Simulation summary

| formula | case | method | remark | result |
|---|---|---|---|---|
| amorphous GaZnO_x (Ga/Zn = 1/1) | O atom (neighbours Ga at 1.87 Å (which has 5 O), Zn at 1.93 Å (4 O), Zn at 2.00 Å (3 O); 3.2 Å from the defect) at an O vacancy (charge 0; the missing O was bonded to 1 Ga and 3 Zn; nearest metals Zn at 1.6 Å, Zn at 1.6 Å, Zn at 1.9 Å, Ga at 2.2 Å and Ga at 3.2 Å), convolved with a 1 eV broadening function, energies calibrated on the observed peak of ZnO | r2SCAN with a full core hole | such values missed their lab check; a learned potential made the glass | oxygen K-edge XAS onset (0.25 Mb cross-section threshold) 531.88 eV; center of mass of the O K-edge XAS spectrum between 528 and 548 eV 538.66 eV; energy position of peak 1 of 3 in the O K-edge X-ray absorption near-edge structure 533.2 eV; O K-edge absorption peak energy (2nd of 3 peaks) 534.7 eV; O K-edge XANES peak position (peak 3 of 3) 546.8 eV |
| amorphous In-Ga oxide (In:Ga = 3:1) | O atom (neighbours In at 2.03 Å (which has 4 O), In at 2.11 Å (5 O), In at 2.13 Å (6 O); 3.08 Å from the defect) at an O vacancy (charge +2; the missing O was bonded to 2 In and 1 Ga; nearest metals Ga at 2.0 Å, In at 2.5 Å, In at 3.0 Å, In at 3.2 Å and Ga at 3.4 Å), 1 eV broadening, energy scale calibrated to ZnO's measured peak | r2SCAN with half a core hole | such values missed their lab check; a learned potential made the glass; includes a lasting rearrangement of the glass | oxygen K-edge XAS onset (0.25 Mb cross-section threshold) 530.93 eV; center of mass of the O K-edge XAS spectrum between 528 and 548 eV 538.50 eV; energy position of peak 1 of 4 in the O K-edge X-ray absorption near-edge structure 532.9 eV; O K-edge absorption peak energy (2nd of 4 peaks) 536.2 eV; O K-edge XANES peak position (peak 3 of 4) 539.1 eV; E_peak (O K-edge XAS, peak 4 of 4) 544.0 eV |
| amorphous In-Zn oxide (In:Zn = 1:2) | O atom (neighbours Zn at 1.98 Å (which has 4 O), Zn at 1.99 Å (4 O), Zn at 2.02 Å (4 O), In at 2.15 Å (5 O)), defect-free, quenched sample 4, 1 eV broadening, energy scale calibrated to ZnO's measured peak | r2SCAN with half a core hole | such values missed their lab check; a learned potential made the glass | oxygen K-edge XAS onset (0.25 Mb cross-section threshold) 531.64 eV; center of mass of the O K-edge XAS spectrum between 528 and 548 eV 538.35 eV; oxygen K-shell absorption peak energy Ep (only peak) 536.7 eV |
| a-InGaZnO4 at a low density of 5.53 g/cm³ | O atom (neighbours Ga at 1.85 Å (which has 4 O), Ga at 1.89 Å (4 O), Zn at 2.03 Å (4 O); 2.53 Å from the defect) at an O vacancy (charge +2; the missing O was bonded to 1 In, 1 Ga and 1 Zn; nearest metals Zn at 2.4 Å, In at 2.5 Å, Ga at 2.7 Å, Zn at 3.0 Å and In at 3.2 Å), convolved with a 1 eV broadening function, energies calibrated on the observed peak of ZnO | LAK with a full core hole on r2SCAN geometries | such values missed their lab check; a learned potential made the glass | oxygen K-edge XAS onset (0.25 Mb cross-section threshold) 532.72 eV; center of mass of the O K-edge XAS spectrum between 528 and 548 eV 538.29 eV; oxygen K-shell absorption peak energy Ep (only peak) 534.7 eV |
| amorphous In-Zn oxide (In:Zn = 2:1) | O atom (neighbours Zn at 2.03 Å (which has 4 O), Zn at 2.08 Å (4 O), In at 2.09 Å (5 O), In at 2.17 Å (5 O); 3.36 Å from the defect) at an O vacancy (charge +2; the missing O was bonded to 3 In; nearest metals In at 2.0 Å, In at 2.3 Å, Zn at 3.3 Å, In at 3.3 Å and In at 3.6 Å), 1 eV broadening, energy scale calibrated to ZnO's measured peak | r2SCAN with half a core hole | such values missed their lab check; a learned potential made the glass; the structure isn't a minimum in HSE06; includes a lasting rearrangement of the glass | oxygen K-edge XAS onset (0.25 Mb cross-section threshold) 531.11 eV; center of mass of the O K-edge XAS spectrum between 528 and 548 eV 538.58 eV; energy position of peak 1 of 4 in the O K-edge X-ray absorption near-edge structure 533.7 eV; O K-edge absorption peak energy (2nd of 4 peaks) 536.2 eV; O K-edge XANES peak position (peak 3 of 4) 539.4 eV; E_peak (O K-edge XAS, peak 4 of 4) 545.9 eV |
| amorphous indium gallium zinc oxide with an atomic ratio of In:Ga:Zn = 1:4:1 | O atom (neighbours Ga at 1.92 Å (which has 4 O), In at 2.15 Å (5 O), Ga at 2.18 Å (5 O), In at 2.19 Å (5 O); 2.5 Å from the defect) at an O vacancy (charge +2; the missing O was bonded to 1 In and 2 Ga; nearest metals In at 2.2 Å, Ga at 2.7 Å, Ga at 2.8 Å, In at 3.3 Å and Ga at 3.5 Å), convolved with a 1 eV broadening function, energies calibrated on the observed peak of ZnO | r2SCAN with half a core hole | such values missed their lab check; a learned potential made the glass | oxygen K-edge XAS onset (0.25 Mb cross-section threshold) 531.58 eV; center of mass of the O K-edge XAS spectrum between 528 and 548 eV 538.93 eV; energy position of peak 1 of 3 in the O K-edge X-ray absorption near-edge structure 535.6 eV; O K-edge absorption peak energy (2nd of 3 peaks) 540.9 eV; O K-edge XANES peak position (peak 3 of 3) 547.0 eV |
| amorphous indium gallium zinc oxide with an atomic ratio of In:Ga:Zn = 1:3:6 | O atom (neighbours Ga at 1.87 Å (which has 4 O), Zn at 1.96 Å (4 O), Zn at 2.03 Å (4 O), Zn at 2.04 Å (4 O)), no defects, quench #7, broadening = 1 eV, energy calibrated to expt. ZnO peak | LAK with a full core hole on r2SCAN geometries | such values missed their lab check; a learned potential made the glass | oxygen K-edge XAS onset (0.25 Mb cross-section threshold) 532.42 eV; center of mass of the O K-edge XAS spectrum between 528 and 548 eV 538.86 eV; energy position of peak 1 of 4 in the O K-edge X-ray absorption near-edge structure 534.5 eV; O K-edge absorption peak energy (2nd of 4 peaks) 537.4 eV; O K-edge XANES peak position (peak 3 of 4) 544.0 eV; E_peak (O K-edge XAS, peak 4 of 4) 547.4 eV |
| amorphous GaZnO_x (Ga/Zn = 1/5) | O atom (neighbours Zn at 1.92 Å (which has 4 O), Zn at 1.96 Å (4 O), Zn at 1.96 Å (4 O), Zn at 2.00 Å (4 O)), no defects, quench #7, broadening = 1 eV, energy calibrated to expt. ZnO peak | r2SCAN with half a core hole | such values missed their lab check; a learned potential made the glass | oxygen K-edge XAS onset (0.25 Mb cross-section threshold) 531.86 eV; center of mass of the O K-edge XAS spectrum between 528 and 548 eV 539.10 eV; energy position of peak 1 of 4 in the O K-edge X-ray absorption near-edge structure 535.0 eV; O K-edge absorption peak energy (2nd of 4 peaks) 537.9 eV; O K-edge XANES peak position (peak 3 of 4) 542.2 eV; E_peak (O K-edge XAS, peak 4 of 4) 544.5 eV |
| Ga2O3 with an amorphous structure | O atom (neighbours Ga at 1.82 Å (which has 4 O), Ga at 1.94 Å (5 O), Ga at 1.98 Å (6 O); 2.28 Å from the defect) at an O vacancy (charge +2; the missing O was bonded to 3 Ga; nearest metals Ga at 2.1 Å, Ga at 2.1 Å, Ga at 2.2 Å, Ga at 3.1 Å and Ga at 3.1 Å), convolved with a 1 eV broadening function, energies calibrated on the observed peak of ZnO | r2SCAN with half a core hole | such values missed their lab check; a learned potential made the glass | oxygen K-edge XAS onset (0.25 Mb cross-section threshold) 532.84 eV; center of mass of the O K-edge XAS spectrum between 528 and 548 eV 539.40 eV; energy position of peak 1 of 3 in the O K-edge X-ray absorption near-edge structure 536.0 eV; O K-edge absorption peak energy (2nd of 3 peaks) 540.2 eV; O K-edge XANES peak position (peak 3 of 3) 543.0 eV |
| amorphous InZnO_x (In/Zn = 1/5) | O atom (neighbours Zn at 1.86 Å (which has 3 O), Zn at 1.95 Å (4 O), Zn at 2.14 Å (4 O), In at 2.17 Å (5 O); 2.46 Å from the defect) at an O vacancy (charge +2; the missing O was bonded to 1 In and 3 Zn; nearest metals Zn at 2.0 Å, Zn at 2.2 Å, Zn at 2.5 Å, In at 2.6 Å and In at 3.3 Å), convolved with a 1 eV broadening function, energies calibrated on the observed peak of ZnO | LAK with a full core hole on r2SCAN geometries | such values missed their lab check; a learned potential made the glass | oxygen K-edge XAS onset (0.25 Mb cross-section threshold) 531.61 eV; center of mass of the O K-edge XAS spectrum between 528 and 548 eV 538.50 eV; energy position of peak 1 of 3 in the O K-edge X-ray absorption near-edge structure 533.1 eV; O K-edge absorption peak energy (2nd of 3 peaks) 535.2 eV; O K-edge XANES peak position (peak 3 of 3) 538.1 eV |
| amorphous indium gallium zinc oxide with an atomic ratio of In:Ga:Zn = 1:2:1 | O atom (of a hydroxyl; neighbours Ga at 1.99 Å (which has 5 O), Zn at 2.25 Å (4 O), In at 2.28 Å (6 O); H at 1.003 Å; 1.0 Å from the defect) at interstitial H (charge +1; as a hydroxyl; nearest metals Zn at 2.3 Å, In at 2.4 Å, Ga at 2.6 Å, In at 2.6 Å and Ga at 2.8 Å), convolved with a 1 eV broadening function, energies calibrated on the observed peak of ZnO | r2SCAN with half a core hole | such values missed their lab check; a learned potential made the glass | oxygen K-edge XAS onset (0.25 Mb cross-section threshold) 533.11 eV; center of mass of the O K-edge XAS spectrum between 528 and 548 eV 540.02 eV; energy position of peak 1 of 3 in the O K-edge X-ray absorption near-edge structure 536.9 eV; O K-edge absorption peak energy (2nd of 3 peaks) 539.9 eV; O K-edge XANES peak position (peak 3 of 3) 546.6 eV |
| amorphous GaZnO_x (Ga/Zn = 5/1) | O atom (neighbours Ga at 1.83 Å (which has 4 O), Ga at 1.85 Å (4 O), Zn at 2.04 Å (4 O)), no defects, quench #2, broadening = 1 eV, energy calibrated to expt. ZnO peak | r2SCAN with half a core hole | such values missed their lab check; a learned potential made the glass | oxygen K-edge XAS onset (0.25 Mb cross-section threshold) 532.57 eV; center of mass of the O K-edge XAS spectrum between 528 and 548 eV 539.26 eV; energy position of peak 1 of 3 in the O K-edge X-ray absorption near-edge structure 535.4 eV; O K-edge absorption peak energy (2nd of 3 peaks) 540.7 eV; O K-edge XANES peak position (peak 3 of 3) 544.3 eV |
| amorphous InGaO_x (In/Ga = 1/1) | O atom (neighbours Ga at 1.87 Å (which has 5 O), In at 2.13 Å (6 O), In at 2.20 Å (6 O), In at 2.31 Å (6 O)), no defects, quench #7, broadening = 1 eV, energy calibrated to expt. ZnO peak | r2SCAN with a full core hole | such values missed their lab check; a learned potential made the glass | oxygen K-edge XAS onset (0.25 Mb cross-section threshold) 532.16 eV; center of mass of the O K-edge XAS spectrum between 528 and 548 eV 538.80 eV; energy position of peak 1 of 4 in the O K-edge X-ray absorption near-edge structure 533.8 eV; O K-edge absorption peak energy (2nd of 4 peaks) 536.2 eV; O K-edge XANES peak position (peak 3 of 4) 537.9 eV; E_peak (O K-edge XAS, peak 4 of 4) 540.1 eV |
| amorphous GaZnO_x (Ga/Zn = 1/2) | O atom (neighbours Ga at 1.82 Å (which has 4 O), Zn at 1.94 Å (4 O), Zn at 1.96 Å (4 O)), no defects, quench #4, broadening = 1 eV, energy calibrated to expt. ZnO peak | r2SCAN with a full core hole | such values missed their lab check; a learned potential made the glass | oxygen K-edge XAS onset (0.25 Mb cross-section threshold) 531.89 eV; center of mass of the O K-edge XAS spectrum between 528 and 548 eV 538.65 eV; energy position of peak 1 of 3 in the O K-edge X-ray absorption near-edge structure 534.2 eV; O K-edge absorption peak energy (2nd of 3 peaks) 538.8 eV; O K-edge XANES peak position (peak 3 of 3) 542.0 eV |
| amorphous indium gallium zinc oxide with an atomic ratio of In:Ga:Zn = 2:3:1 | O atom (neighbours In at 2.10 Å (which has 5 O), In at 2.13 Å (5 O), In at 2.22 Å (6 O), In at 2.31 Å (6 O)), no defects, quench #2, broadening = 1 eV, energy calibrated to expt. ZnO peak | r2SCAN with a full core hole | such values missed their lab check; a learned potential made the glass | oxygen K-edge XAS onset (0.25 Mb cross-section threshold) 531.92 eV; center of mass of the O K-edge XAS spectrum between 528 and 548 eV 538.18 eV; energy position of peak 1 of 3 in the O K-edge X-ray absorption near-edge structure 533.1 eV; O K-edge absorption peak energy (2nd of 3 peaks) 537.6 eV; O K-edge XANES peak position (peak 3 of 3) 544.9 eV |
| amorphous indium gallium zinc oxide with an atomic ratio of In:Ga:Zn = 5:1:6 | O atom (neighbours Zn at 1.94 Å (which has 3 O), Zn at 1.97 Å (4 O), Zn at 1.99 Å (3 O), Zn at 2.03 Å (4 O); 2.61 Å from the defect) at an O vacancy (charge 0; the missing O was bonded to 2 In and 2 Zn; nearest metals In at 1.7 Å, Zn at 1.7 Å, In at 2.4 Å, Zn at 2.7 Å and Zn at 3.1 Å), convolved with a 1 eV broadening function, energies calibrated on the observed peak of ZnO | r2SCAN with half a core hole | such values missed their lab check; a learned potential made the glass | oxygen K-edge XAS onset (0.25 Mb cross-section threshold) 531.68 eV; center of mass of the O K-edge XAS spectrum between 528 and 548 eV 538.56 eV; energy position of peak 1 of 2 in the O K-edge X-ray absorption near-edge structure 535.3 eV; O K-edge absorption peak energy (2nd of 2 peaks) 538.3 eV |